We ran DFT-r2SCAN on BiLiO₁₂P₄ in No. 15 and found that its electron self-trapping energy is 1.34 eV and its depth of the self-trapped electron's level is 3.11 eV.